Computed values

rhombohedral CsC6 (R-3m, No. 166); DFT (r2SCAN); D_calc: 2.79 g cm⁻³; ΔE vs. competing phases: 5 meV/atom; atomization energy per atom: 6.70 eV/atom; electronic density of states at the Fermi level N(E_F): 0.25 per eV per atom
hexagonal dinickel phosphide; DFT (r2SCAN); D_calc: 7.54 g cm⁻³; atomization energy per atom: 4.72 eV/atom; electronic density of states at the Fermi level N(E_F): 0.64 per eV per atom [experimental value: density = 7.2 g/cm³ (pycnometry)]
orthorhombic LaMgSi (Pnma, No. 62); DFT (r2SCAN); D_calc: 4.33 g cm⁻³; ΔE vs. competing phases: 34 meV/atom; atomization energy per atom: 4.01 eV/atom; electronic density of states at the Fermi level N(E_F): 0.48 per eV per atom
trigonal Cu2Pd8GaRh2Te20Cl3 (P-3m1, No. 164); r²SCAN+rVV10; D_calc: 6.93 g cm⁻³; atomization energy per atom: 3.54 eV/atom; electronic density of states at the Fermi level N(E_F): 0.377 per eV per atom
orthorhombic K3Cu2Au11 (Immm, No. 71); DFT (r2SCAN); D_calc: 11.96 g cm⁻³; ΔE vs. competing phases: 12 meV/atom; atomization energy per atom: 3.23 eV/atom; electronic density of states at the Fermi level N(E_F): 0.23 per eV per atom
monoclinic MgSn2Se5 (P2/c, No. 13); r²SCAN+rVV10; D_calc: 5.34 g cm⁻³; ΔE vs. competing phases: 35 meV/atom; atomization energy per atom: 3.43 eV/atom
tetragonal tellurium dioxide (I41/a, No. 88); r²SCAN+rVV10; D_calc: 6.02 g cm⁻³; ΔE vs. competing phases: 43 meV/atom; atomization energy per atom: 3.81 eV/atom [experimental value: TeO2 (P41212): density = 5.9 g/cm³, cohesive energy = 241.8 kcal/mol]
Li4Fe3CrO8 (P-4m2); r²SCAN+U; D_calc: 4.40 g cm⁻³; ΔE vs. competing phases: 10 meV/atom
cubic Nd3Au3Sb4 (I-43d, No. 220); DFT (r2SCAN); D_calc: 9.80 g cm⁻³; ΔE vs. competing phases: -59 meV/atom
monoclinic Ni4Ge3Si (P21/m, No. 11); r²SCAN+rVV10; D_calc: 7.78 g cm⁻³; ΔE vs. competing phases: 17 meV/atom; atomization energy per atom: 4.91 eV/atom; electronic density of states at the Fermi level N(E_F): 0.27 per eV per atom
spinel CuRh2S4; DFT (r2SCAN); D_calc: 5.60 g cm⁻³; ΔE vs. competing phases: -46 meV/atom; atomization energy per atom: 4.38 eV/atom; electronic density of states at the Fermi level N(E_F): 0.75 per eV per atom [experimental value: density = 5.48 g/cm³ (cuprorhodisite)]
Mg10ZnO10(OH)F (R-3m); r²SCAN+rVV10; D_calc: 3.81 g cm⁻³; ΔE vs. competing phases: 28 meV/atom; atomization energy per atom: 5.10 eV/atom